First-principles data

r2SCAN meta-GGA run on cubic RbMgCl3 (rubidium magnesium chloride) (space group Pm-3m, cubic), +1% biaxial strain in the (110) plane finished: density = 2.823 g/cm³, mean distance to the nearest neighbour = 2.713 Å, shortest distance from Rb to its first shell of neighbours = 3.517 Å, longest distance from Rb to its first shell of neighbours = 3.575 Å, strain normal to the (110) plane = -0.629 %; vs observed: unstrained RbMgCl3 (6H, P63/mmc): density = 2.77 g/cm³ (single crystal)
r2SCAN meta-GGA run on zinc-blende MgSe (space group F-43m), -0.75% biaxial strain in the (110) plane finished: density = 3.302 g/cm³, mean distance to the nearest neighbour = 2.562 Å, shortest distance from Se to its first shell of neighbours = 2.562 Å, longest distance from Se to its first shell of neighbours = 2.568 Å, strain normal to the (110) plane = 0.681 %; vs observed: unstrained MgSe (rock salt, Fm-3m): density = 4.2 g/cm³
r2SCAN meta-GGA run on trigonal In3Ga2AlP6 (space group P3m1, trigonal) finished: density = 4.190 g/cm³, mean distance to the nearest neighbour = 2.433 Å, lattice constant a = 4.005 Å, lattice constant c = 19.88 Å, mean distance from the P site to its 4 nearest neighbours = 2.465 Å
HSE06 hybrid DFT run on Na2YBiTeSe3 (space group Pm) finished: density = 5.277 g/cm³, mean distance to the nearest neighbour = 2.926 Å, lattice constant a = 7.366 Å, lattice constant b = 4.224 Å, lattice constant c = 7.560 Å, β of the conventional cell = 108.6 °
DFT (PBEsol) run on tetragonal MgLu3Y2 (space group P4/mmm, tetragonal) finished: density = 7.224 g/cm³, mean distance to the nearest neighbour = 3.351 Å, lattice constant a = 3.449 Å, lattice constant c = 14.05 Å, mean distance from the Lu site to its 12 nearest neighbours = 3.404 Å
r2SCAN meta-GGA run on rhombohedral BaZnCuSi (space group R3m, rhombohedral) finished: density = 5.492 g/cm³, mean distance to the nearest neighbour = 2.675 Å, lattice constant a = 4.180 Å, lattice constant c = 17.64 Å, mean distance from the Zn site to its 6 nearest neighbours = 2.571 Å
r2SCAN meta-GGA run on tetragonal Li2GaBSe4 (space group I-4, tetragonal) finished: density = 4.132 g/cm³, mean distance to the nearest neighbour = 2.238 Å, lattice constant a = 5.777 Å, lattice constant c = 9.882 Å, mean distance from the Se site to its first shell of neighbours = 2.076 Å
r2SCAN meta-GGA run on tetragonal Rb2Na2STe (space group P4mm, tetragonal) finished: density = 3.205 g/cm³, mean distance to the nearest neighbour = 3.118 Å, lattice constant a = 4.929 Å, lattice constant c = 8.029 Å, mean distance from the Rb site to its first shell of neighbours = 3.788 Å
HSE06 hybrid DFT run on monoclinic Na2BiSbSe4 (space group P2/m, monoclinic) finished: density = 5.451 g/cm³, mean distance to the nearest neighbour = 2.933 Å, lattice constant a = 7.189 Å, lattice constant b = 4.153 Å, lattice constant c = 7.462 Å, β of the conventional cell = 108.7 °
r2SCAN meta-GGA run on orthorhombic La3P2Se (space group Immm, orthorhombic) finished: density = 5.500 g/cm³, mean distance to the nearest neighbour = 2.995 Å, lattice constant a = 4.288 Å, lattice constant b = 6.076 Å, lattice constant c = 12.92 Å, mean distance from the Se site to its 6 nearest neighbours = 3.091 Å
HSE06 hybrid DFT run on monoclinic ZnCdSn2P2As2 (space group C2, monoclinic) finished: density = 5.111 g/cm³, mean distance to the nearest neighbour = 2.487 Å, lattice constant a = 8.320 Å, lattice constant b = 11.72 Å, lattice constant c = 5.874 Å, β of the conventional cell = 134.7 °
HSE06 hybrid DFT run on tetragonal BiNbO4 (bismuth niobate) (space group I4_1/a, tetragonal) finished: density = 7.583 g/cm³, mean distance to the nearest neighbour = 1.955 Å, lattice constant a = 5.312 Å, lattice constant c = 11.36 Å, mean distance from the Bi site to its 8 nearest neighbours = 2.448 Å; vs observed: BiNbO4 (phase not stated): density = 7.297 g/cm³ (from XRD lattice parameters)